Crystal  Case  Method  Length of the shortest adsorbate-to-surface C-Ti bond [Å]  Largest change in Si-C bond length on adsorption [Å]  Largest change in Si-N bond length on adsorption [Å]
SiMe3(NHSiMe3) adsorbed on chlorinated rutile TiO2(110), with 2.6 terminal Cl and 2.6 bridging Cl per nm²  not dissociated, surface concentration 0.87E14 cm-2  r2SCAN+rVV10  2.81  0.035  -0.013